We ran optB88-vdW on tetragonal PbSiS4 (space group I-4, no. 82) (remark: doubtful: it relaxed to a cell whose proportions differ from the given one's by over 8%) and found that its formation energy is -0.5 eV atom⁻¹. We ran r2SCAN+SOC on RhAlCu4 (space group P4/mmm) and found that its formation energy is -0.1 eV atom⁻¹. When tetragonal MoZnAl2 (space group I4/mmm, no. 139) is calculated with AM05+SOC (remark: doubtful: it includes the strain energy of another functional's geometry), the formation energy is -0.3 eV atom⁻¹. When orthorhombic Rh2AuZn3 (space group Cmmm, no. 65) is calculated with optB88-vdW (remark: doubtful: it includes the strain energy of another functional's geometry), the formation energy is -0.4 eV atom⁻¹. We ran DFT-r2SCAN on chalcopyrite magnesium silicon arsenide (space group I-42d, no. 122) and found that its formation energy is -0.4 eV atom⁻¹. We ran rVV10 on trigonal Pb2NiF6 (space group P-3, no. 147) and found that its formation energy is -2.3 eV atom⁻¹. When rhombohedral Hg2Zn3S3Te2 (space group R3m, no. 160) is calculated with DFT-HSE06, the formation energy is -0.5 eV atom⁻¹. When orthorhombic Sr4SbCl5 (space group Immm, no. 71) is calculated with optB86b-vdW (remark: doubtful: it includes the strain energy of another functional's geometry), the formation energy is -2.3 eV atom⁻¹. We ran DFT-r2SCAN on tetragonal Y3Au2Ga (space group P4/mmm, no. 123) and found that its formation energy is -0.9 eV atom⁻¹. We ran DFT-PBEsol on CaLaZnNbO6 (space group P1) and found that its formation energy is -2.8 eV atom⁻¹. We ran RPA@r2SCAN on TiV2Ir (space group F-43m) and found that its formation energy is -0.5 eV atom⁻¹. When trigonal BaPtBiO6 (space group P312, no. 149) is calculated with r2SCAN+rVV10, the formation energy is -1.4 eV atom⁻¹. When trigonal Ti3SbGa2N2 (space group P3m1, no. 156) is calculated with DFT (LDA) (remark: doubtful: it includes the strain energy of another functional's geometry), the formation energy is -1.0 eV atom⁻¹. We ran DFT-PBEsol on tetragonal MgY2ScP (space group P4/mmm, no. 123) and found that its formation energy is -0.5 eV atom⁻¹. We ran vdW-DF2 on BaHgO2 (space group P63/mmc) and found that its formation energy is -1.8 eV atom⁻¹. When rhombohedral CsRhF6 (space group R-3, no. 148) is calculated with DFT-PBEsol, the formation energy is -1.9 eV atom⁻¹.